[r2SCAN] HfO₅Sc₂ (Cmcm, No. 63): volume = 13 Å³/atom
[r2SCAN] AuIrMn₂ (P4/nmm, No. 129): volume = 15 Å³/atom
[r2SCAN] Al₃Cu₂MgPS₅ (P-4m2, No. 115): net magnetic moment = 0.0 μB/atom
[G0W0 with spin-orbit coupling] GeSe (Ama2): calculated band gap = 0.9 eV; vs expt.: GeSe (orthorhombic, Pnma): band gap = 1.16 eV
[r2SCAN] N₈RbTa₂Zr₅ (R-3m, No. 166): bulk modulus = 214 GPa
[r2SCAN+rVV10] Al₂MgTe₄ (I-42m, No. 121): shear modulus = 17 GPa, Young's modulus = 43 GPa
[HSE06] CsMgO₄SnTl (P4/nmm, No. 129): calculated band gap = 0.5 eV
[r2SCAN] AgInO₆Si₂ (C2/c, No. 15): formation energy = -2.3 eV/atom
[r2SCAN] Ca₂LaO₇Ru₂(1 0 0) slab (Cmc2₁, No. 36) (remark: on (100), O next to Ca, H to O): energy of H2O's fragments side by side in r2SCAN = -1.74 eV
[r2SCAN] Li₂₄NiP₄Zn₇(0001) slab (P3m1, No. 156): adsorption energy of whole N2 in r2SCAN = -1.48 eV
[r2SCAN+rVV10] Mg (Fd-3m, No. 227): net magnetic moment = 0.0 μB/atom
[r2SCAN+rVV10] Cs₂CuRbS₄TeW (P2₁/m, No. 11): bulk modulus = 14 GPa
[r2SCAN] Be₂MgO₁₀Si₂Y₂ (P2₁/c, No. 14): formation energy = -3.3 eV/atom
[r2SCAN] La₃N₄Th (Pm-3m, No. 221): formation energy = -1.6 eV/atom
[HSE06] FrN₄PRaSi (Cmc2₁, No. 36): calculated least direct gap = 3.53 eV
[RPBE] FeIr₄(1 2 1) slab (I4/m, No. 87): adsorption energy of H by RPBE = -0.41 eV, adsorption energy of O by RPBE = 0.53 eV, adsorption energy of H less that of O by RPBE = -0.95 eV